Calculated properties

Pt$_{4}$S$_{2}$SeOTe$_{4}$ in Cm by HSE06 (remark: doubtful: it includes the strain energy of another functional's geometry) => mixing energy relative to Pt$_{2}$SSeTe$_{2}$ and Pt$_{2}$SOTe$_{2}$ in the P3m1 structure 10.81 meV atom⁻¹